When interstitial Cl in amorphous In-Ga-Zn-O with an In:Ga:Zn atomic ratio of 1:4:1 (where at charge -1 it settles as chloride, Cl forming 2.24 Å and 2.50 Å bonds to Zn, Fermi level at the bottom of the conduction band, ½Cl₂ as the reference state) is calculated with HSE06 (relaxed in HSE06) (remark: a learned potential made the glass; not checked against measurements; one site in one model), the formation energy at charge -1 is -1.76 eV.
When Si_Ga near the Si₃N₄/Al₀.₂₅Ga₀.₇₅N polar-face interfaces (3.9 Å into the Al0.25Ga0.75N from interface 2, the N face, (000-1), of Al0.25Ga0.75N against Si3N4, at a site bonded to 4 N, Fermi level at the VBM of Al0.25Ga0.75N, against Si and α-Ga) is calculated with HISS (remark: one site in one model; a hybrid's energy for a metal is a doubtful reference; not checked against measurements), the formation energy of the defect with charge q = +1 is -3.76 eV.
When a Feᵢ center in sapphire (Al₂O₃) (q = +3, S = 1/2, no electron-phonon scattering, defect density 1e20 cm⁻³, orientational average) is calculated with HSE06 (partly with r²SCAN force constants) + T-matrix and Boltzmann transport (remark: the same calculation in r2SCAN missed its lab check on dopants that give free carriers; the defect's scattering is probably a little low; leaves out scattering by the defect's spin or reorientation), the 300 K lattice thermal conductivity with phonon MFPs boundary-limited to 20 nm is 9.73 W/(m K), the 300 K lattice thermal conductivity with phonon MFPs boundary-limited to 100 nm is 15.0 W/(m K) and the 300 K lattice thermal conductivity with phonon MFPs boundary-limited to 1000 nm is 22.2 W/(m K).
When a Ga atom (bonded to 3 O at 1.83 to 1.90 Å and 1 N at 1.91 Å; bonded to the added N; 0.4 Å into the amorphous In3GaZn2O8 from the interface) at an O vacancy with added NH (charge 0; 1.1 Å into the amorphous In3GaZn2O8 from the interface) in a stack of amorphous In₃GaZn₂O₈ capped with amorphous Al₂O₃ is calculated with r²SCAN ΔSCF on HSE06 geometries (remark: atoms' shifts narrowly missed their lab check; one small model of the interface), the Ga 2p binding energy shift with respect to the same atom without the defect is -0.25 eV.
When a Ga atom (neighbours O at 1.83, 1.84, 1.88 and 1.91 Å; nearest metal Ga at 3.06 Å; 2.39 Å from the defect) at interstitial H (charge +1; as a hydroxyl; nearest metals Ga at 2.3 Å, Ga at 2.4 Å, Ga at 2.7 Å, Ga at 2.7 Å and Ga at 3.0 Å) in amorphous Ga₂O₃ (a-Ga₂O₃) is calculated with HSE06 on r²SCAN geometries (remark: such values missed their lab check; a learned potential made the glass), the ⁷¹Ga quadrupole coupling C_Q (eQV_zz/h) is 21.0 MHz and the quadrupolar asymmetry is 0.20.
We ran DD-r²SCAN on the Hf_Y–Oᵢ complex in cubic Y₂O₃ (minimum-energy configuration at every charge state) (remark: not checked against measurements) and found that its lowest diagonal component of the elastic dipole tensor in its principal axes, for charge state -1 and a Fermi level at the valence band edge (positive if it swells the crystal) is -3.3 eV, its elastic dipole tensor, middle principal component, q = -1, EF at VBM, positive if the defect expands the lattice is 0.2 eV and its largest principal value of the elastic dipole tensor in charge state -1 with the Fermi level at the VBM (positive for lattice expansion) is 2.5 eV.
When a single H-for-Co substitution 0.1 Å under the mixed Co–Si termination of CoSi(100) (H at the side of the vacancy, vacancy formation included) is calculated with r²SCAN+rVV10 on rescaled rev-vdW-DF2 geometries (remark: the same calculation in rev-vdW-DF2 missed its lab check on pure metals; the slab may have a lower magnetic state), the segregation energy relative to the equivalent site 4.3 Å below the surface (negative if this site is favored) is -1.47 eV.
We ran PBEsol ΔSCF on HSE06 geometries on a Zr atom (bonded to 6 O at 2.04 to 2.35 Å; 2.3 Å from the defect's centre; 4.2 Å into the amorphous ZrO2 from the interface) at an O vacancy (charge 0; 5.6 Å into the amorphous ZrO2 from the interface) in a stack of amorphous ZrO2 on amorphous Al2O3 (remark: atoms' shifts narrowly missed their lab check; one small model of the interface) and found that its Zr 3d binding energy shift with respect to the same atom without the defect is -1.19 eV, its contribution of initial-state effects to the zirconium 3d XPS shift compared with the same atom without the defect is -0.36 eV and its final-state contribution to the Zr 3d core-level shift relative to the same atom without the defect is -0.83 eV.
When a Mn_In center in InAs (1 × 10^20 defects per cm^3, each with charge -1 and 5 unpaired electrons, no phonon scattering by free carriers) is calculated with PBEsol (partly with r²SCAN force constants) + T-matrix and Boltzmann transport (remark: the same calculation in r2SCAN missed its lab check on dopants that give free carriers; the defect's scattering is probably a little low; leaves out scattering by the defect's spin or reorientation; the change in the bonds probably reaches beyond the atoms calculated; the host's gap nearly or wholly closes in this functional), the drop in κ_lat at T = 300 K is 28 % and the increase in thermal resistivity at 300 K is 18 m K/kW.
When TiO₂ in the rutile structure with Y on 2 of the Ti sites and F on 2 of the O sites in 8 formula units (most stable of the configurations tested, unstressed P1 structure, axes as in ideal rutile with a ≤ b) is calculated with r²SCAN+rVV10 (remark: this method missed its lab check; the rutile cell is partly reconstructed; undoped rutile TiO2 comes out much too soft), the soft-mode frequency (E ∥ a) is 272 cm-1, the soft-mode share of the a-axis lattice permittivity is 0.08 and the Δε_soft/ε_ion along b is 0.29.
We ran RPBE ΔSCF on r²SCAN+rVV10 geometries on a surface W atom (bonded to 10 W, and to 3 C of the adsorbate; level with the adsorbate-free surface's top heavy atom) beside intact adsorbed ZrCp(NMe2)3 on clean W(110) (at a coverage of 0.88/nm²) (remark: its lab check passed, but had no case like this; partly dissociated, with a bond stretched by over 18%) and found that its binding energy of the W 4f7/2 photoemission line (zero at the Fermi level, calibrated using one measured line) is 31.09 eV and its W 4f7/2 core-level shift with respect to the substrate line is -0.30 eV.
When a C atom (in C8H24N4Ta; bonded to 3 H and N; one of 8 alike) of the adsorbed product of the step O-H* + Ta(NMe2)5 → O-Ta(NMe2)4* + HNMe2 on hydroxylated m-HfO₂(001) at a bridging OH coverage of 7.6 nm⁻² (at a coverage of 0.95/nm²) is calculated with r²SCAN ΔSCF on r²SCAN+rVV10 geometries (remark: not checked against measurements; the product may have lower forms), the carbon 1s core-level binding-energy shift relative to C bonded to 3 H and N in gaseous Ta[N(CH3)2]5 is -0.19 eV, the initial-state part of the C 1s shift (relative to C bonded to 3 H and N in gaseous Ta(NMe2)5) is 0.69 eV and the final-state (screening) part of the C 1s shift (relative to C bonded to 3 H and N in gaseous Ta(NMe2)5) is -0.88 eV.
We ran harmonic transition-state theory on rev-vdW-DF2 on Mo(C₆H₆)₂* → Mo(cyclo[CCHCHCHCHCH])(C₆H₆)* + H* on CO-precovered Mo(110) (9.1 CO/nm²) (in-plane cell area 1.75 nm²) (remark: this method missed its lab check on clean surfaces' barriers; the program warned about an electronic state; the barrier may be too low, as DFT didn't follow the whole path; DFT didn't follow the whole path; may be too fast, as any rise to the separated fragments isn't counted) and found that its decadic logarithm of the forward rate coefficient in s⁻¹ at 200 °C is 5.0, its decadic logarithm of the forward rate coefficient in s⁻¹ at 300 °C is 6.3 and its decadic logarithm of the forward rate coefficient in s⁻¹ at 400 °C is 7.3.
We ran harmonic transition-state theory on r²SCAN+rVV10//rev-vdW-DF2 on the reaction cyclo[CH(CH₃)CH₂N(CH₃)₂SiO]* → SiN(CH₂CH(CH₃)(O))(CH₃)₂* on Ni(111) (remark: the same calculation in rev-vdW-DF2 missed its lab check on barriers) and found that its decadic logarithm of the forward rate coefficient in s⁻¹ at 200 °C is 0.0, its decadic logarithm of the forward rate coefficient in s⁻¹ at 300 °C is 2.2, its decadic logarithm of the forward rate coefficient in s⁻¹ at 400 °C is 3.7 and its log10(k_rev/s⁻¹) at 300 °C is 8.4.
We ran ωB97M-V/C-PCM//B3LYP-D4 on the aqueous cleavage of the B-O bond of B(OH)2-OSi(OH)3 (a cluster model of borosilicate glass) by water (4 further explicit waters, in pure water, associative path) (remark: this method missed its lab check) and found that its Gibbs free energy of the reactant complex relative to the separated reactants at 25 °C is 9.2 kJ/mol, its free energy of the B–O bond-forming transition state TS1 relative to the isolated reactants at 25 °C is 35.9 kJ/mol, its Gibbs free energy of the first intermediate (adduct) relative to the separated reactants at 25 °C is 34.4 kJ/mol, its relative free energy at 25 °C of the adduct formed as the second intermediate, with the sum of the isolated reactants set to zero is 59.7 kJ/mol, its ΔG of TS3 vs. separated reactants (B-O bond breaking, 2 H transfers, 25 °C) is 63.0 kJ/mol and its Gibbs energy ΔG of the post-reactive complex relative to the reactants at infinite separation (25 °C) is 18.0 kJ/mol.
When Pt migration by the vacancy mechanism in HfC in Fm-3m (on Hf's site, paired with a vacancy of Hf, rich limits set by the pure elements or spontaneous vacancies, ignoring other compounds) is calculated with PBEsol on r²SCAN geometries (remark: the same calculation in r2SCAN missed its lab check; an upper bound; diffusion in real samples may be far faster), the Ea for diffusion, equilibrium cv, Hf-rich is 11.72 eV and the Ea for diffusion, equilibrium cv, C-rich is 10.50 eV.
We ran HSE06 hybrid DFT on the Ga_Si–S_C complex in 4H-SiC in #186 (4H polytype, charge 0, spin 1/2, on the hexagonal site of C and the hexagonal site of Si, about C1 symmetry, nucleus: Si with 3 C at 1.84 Å and 1 S at 2.17 Å, 3.62 Å from the atom with the most spin) (remark: may not be the lowest state of this charge; the cell is far too small for this state; sensitive to the k-mesh) and found that its local spin population from Voronoi analysis is 0.074 electrons, its Ns↑ − Ns↓ in the atom's PAW sphere is 0.002 electrons, its site-projected net spin of p character (PAW sphere) is 0.023 electrons and its Nd↑ − Nd↓ in the atom's PAW sphere is 0.006 electrons.
We ran GGA-PBEsol on the band of the O-H stretch of weakly hydrogen-bonded OH bonded to Al and Si (one mode per cell) at the reacting site before the step Al-O-H* + Hf(NMe2)4 → Al-O-Hf(NMe2)3* + HNMe2 (earlier: AlMe3 monomer binds at O-H and loses Me as CH4, then H2O replaces the grafted group's Me with OH, releasing CH4 (twice)) on OH-terminated α-cristobalite SiO₂(101) with 4.9 single Si-OH groups per nm² (in-plane cell area of 1.6 nm²) (remark: such values missed their lab check in r2SCAN+rVV10) and found that its vibrational frequency in the harmonic approximation is 3304 cm-1.
We ran rev-vdW-DF2 on an ordered monolayer of the phosphonic acid C4H11O3P (R-PO(OH)2 → RPO3* + H2, R = butyl) on bare Al(111) (4.15 molecules per nm², 2 per cell) (remark: this kind of calculation missed its lab check; such changes were mostly too negative; a thicker slab binds a little more weakly) and found that its work function shift ΔΦ on coating is -1.13 eV.
When NiGe in #62 (MnP-type, b < a < c, (010)[100] shear, all other stress components relaxed) is calculated with r2SCAN meta-GGA, the elastic strain energy per atom at a shear strain of 1.4% is 1.0 meV per atom, the elastic strain energy per atom at a shear strain of 3.5% is 6.0 meV per atom, the elastic strain energy per atom at a shear strain of 7% is 23.4 meV per atom, the elastic strain energy per atom at a shear strain of 10.5% is 51.1 meV per atom, the elastic strain energy per atom at a shear strain of 14% is 87.1 meV per atom and the elastic strain energy per atom at a shear strain of 17.5% is 128.4 meV per atom.
When Ir(Me-amd)(CO)₂(g) + NH₂(g) → Ir(CH₃NC(CH₂)NCH₃)(CO)₂(g) + NH₃(g) (Me-amd: N,N'-dimethylacetamidinate) is calculated with transition-state theory with Eckart tunneling on ωB97M-V//ωB97X-D3(BJ) (remark: not checked against measurements), the log10 of the per-collision reaction probability at 100 °C in the high-pressure limit is -7.7, the log10 of the per-collision reaction probability at 200 °C in the high-pressure limit is -7.1, the log10 of the per-collision reaction probability at 300 °C in the high-pressure limit is -6.7 and the log10 of the per-collision reaction probability at 400 °C in the high-pressure limit is -6.3.
When Cu(P(CH3)3)(acac) adsorbed on Al-terminated θ-CuAl2(001) precovered with 8.2 O per nm² (1.83 nm² cell, acac: acetylacetonate) is calculated with rev-vdW-DF2 (remark: this method missed its lab check on clean surfaces; the surface itself rearranges; the layer rearranges into a lower form than its reference; it may split as it lands; the search may have missed a lower arrangement of the layer), the adsorption energy, with more negative values meaning stronger binding is -3.62 eV.
We ran r2SCAN meta-GGA on vacancy-mediated migration of titanium in MoC in #187 (Mo sublattice, paired with V_Mo, rich limits at the elemental references or the onset of spontaneous vacancy formation, other compounds not considered) (remark: this method missed its lab check; diffusion in real samples may be far faster) and found that its Ea for diffusion, equilibrium cv, Mo-rich is 8.68 eV and its Ea for diffusion, equilibrium cv, C-rich is 8.25 eV.
When the etch step (*Si)(*SiH)Si(OH)2 + OH(g) → (*SiH)Si(OH)3 + *Si• (OH• breaking the Si-Si back bond; once the site has reacted with 1 H2O) on Si(110) terminated with one H per outermost Si atom (surface area of 1.25 nm² per cell) is calculated with r²SCAN+rVV10, the product-state length of the new Si-O bond is 1.64 Å.
When one Ne atom in amorphous Al2SiO5 (at one cell's bottleneck, in a ring of 4 Al, 2 Si and 6 O atoms, centred 1.43 Å from the nearest atom of the undisturbed glass, closest contact Ne to O 2.23 Å) is calculated with r²SCAN on r²SCAN+rVV10 geometries (remark: not checked against measurements; a learned potential made the glass), the Ea for permeation (highest transition state on the easiest route through the glass vs. the free gas) is 1.99 eV.
When the fragmentation of adsorbed SiH₃N(CH₃)₂ into adsorbed SiH₂N(CH₃)₂ and one hydrogen adatom on the Si-terminated (111) face of C54 TiSi₂ precovered with iodine at an areal density of 5.9 atoms/nm² (in-plane cell area 1.36 nm²) is calculated with RPBE//rev-vdW-DF2 (remark: the layer has a lower arrangement that the search missed; the saddle has no imaginary mode on a rigid slab; the surface itself rearranges; it binds differently on the clean surface), the transition-state energy relative to that on the clean surface, both referenced to the gas phase is 2.30 eV.
We ran HSE06 hybrid DFT on the W_Hf–V_O complex in ordered Hf₀.₅Zr₀.₅O₂ in #7 (polar orthorhombic phase, Hf and Zr in alternate (001) planes, charge +1, spin 1/2, on the O site with 2 Hf and 2 Zr at a mean 2.19 Å, about C1 symmetry, nucleus: Zr with 7 O at 2.02 to 2.27 Å, 3.44 Å from the atom with the most spin) and found that its local spin population from Voronoi analysis is 0.007 electrons, its Ns↑ − Ns↓ in the atom's PAW sphere is 0.002 electrons and its Nd↑ − Nd↓ in the atom's PAW sphere is 0.005 electrons.
We ran ωB97M-V/SMD//B3LYP-D4 on the aqueous cleavage of the Si-N bond of Si(OH)3-NHSi(NH2)3 (a cluster model of silicon nitride) by OH⁻ (3 further explicit waters, etchant at 1 mol/L, associative path) (remark: this method missed its lab check) and found that its Gibbs free energy of the reactant complex relative to the separated reactants at 25 °C is 2.9 kJ/mol, its free energy of the Si–O bond-forming transition state TS1 relative to the isolated reactants at 25 °C is 40.8 kJ/mol, its Gibbs free energy of the first intermediate (adduct) relative to the separated reactants at 25 °C is 22.6 kJ/mol, its Gibbs free energy change from the isolated reactants to the second transition state (hydrogen transfer) at 25 °C is 54.9 kJ/mol, its relative free energy at 25 °C of the adduct formed as the second intermediate, with the sum of the isolated reactants set to zero is 32.2 kJ/mol and its free energy of the third transition state (Si-N bond breaking with hydrogen transfer) with respect to the isolated reactants at 25 °C is 34.2 kJ/mol.
When a S_C center in cubic diamond (C) (charge +1, spin 1/2, about C3v symmetry, nucleus: C with 3 C at 1.52 to 1.54 Å and 1 S at 1.69 Å, 1.69 Å from the atom with the most spin, mean of 3 alike) is calculated with HSE06 hybrid DFT, the smallest-magnitude principal value of the ¹³C hyperfine tensor is 48.5 MHz, the intermediate-magnitude principal value of the ¹³C hyperfine tensor is 50.4 MHz, the largest-magnitude principal component of the carbon-13 HFC tensor is 65.2 MHz and the core contribution to A_iso(¹³C) is -3.33 MHz.
When Clᵢ migration in AlTa₂C in #194 (fastest direction, in the (001) plane, at 1 bar Cl₂, assuming a dilute solution and no compound formation) is calculated with RPBE + harmonic transition-state theory on rescaled r²SCAN geometries and vibrations (remark: not checked against measurements), the log₁₀ of the permeability Φ (atoms m⁻¹ s⁻¹) at 100 °C is -46.4, the log₁₀ of the permeability Φ (atoms m⁻¹ s⁻¹) at 400 °C is -17.8 and the log₁₀ of the permeability Φ (atoms m⁻¹ s⁻¹) at 800 °C is -4.5.
When the reaction Ti(CH3)2Cp2* + H* → Ti(CH3)2(Cp)* + CpH* on Si-terminated TiSi(210) (axes b < c < a) is calculated with harmonic transition-state theory on r²SCAN+rVV10//rev-vdW-DF2 (remark: the same calculation in rev-vdW-DF2 missed its lab check on barriers; the path may rise further; only an estimate, as no saddle converged), the log10 k_fwd (s⁻¹ per site, unit coverages) at 200 °C is -2.2, the log10 k_fwd (s⁻¹ per site, unit coverages) at 300 °C is 0.5, the log10 k_fwd (s⁻¹ per site, unit coverages) at 400 °C is 2.4 and the base-10 logarithm of the per-site reverse rate constant in s⁻¹ at 300 °C and unit coverages is -1.6.
We ran HISS on a Sn_Ti center in anatase (TiO₂) (N↑ − N↓ equivalent to 1 μB at q = +1 and 0 μB at q = 0) (remark: the host also self-traps holes; such barriers missed their lab check, and real ones can be far lower) and found that its classical hole-capture energy barrier from the crossing of the configuration-coordinate curves, initial charge 0 is 0.02 eV and its Marcus activation energy for hole capture by the defect in charge state 0 is 0.02 eV.